With DFT (r2SCAN), we obtain for an In atom (bonded to 4 O; to 5 O without the defect; 2.29 Å from the defect) at an O vacancy holding one H (charge +1; as H on metal; the missing O was bonded to 3 In and 1 Zn; nearest metals In at 1.9 Å, In at 2.3 Å, In at 2.3 Å, Zn at 2.7 Å and In at 3.3 Å) in amorphous In-Zn mixed oxide with a molar In-to-Zn ratio of 2:1 (remark: such values missed their lab check, which had only other elements; a learned potential made the glass) a ¹¹⁵In quadrupolar coupling constant C_Q of 186 MHz and an asymmetry η_Q of the quadrupole coupling tensor of 0.77.
With DFT (r2SCAN), we obtain for an In atom (bonded to 5 O; 3.90 Å from the defect) at an O vacancy holding one H (charge +1; as H on metal; the missing O was bonded to 2 In and 2 Zn; nearest metals Zn at 1.9 Å, In at 2.2 Å, In at 2.3 Å, Zn at 2.7 Å and In at 3.8 Å) in amorphous In-Zn mixed oxide with a molar In-to-Zn ratio of 5:1 (remark: such values missed their lab check, which had only other elements; a learned potential made the glass) a ¹¹⁵In quadrupolar coupling constant C_Q of 248 MHz and an asymmetry η_Q of the quadrupole coupling tensor of 0.28.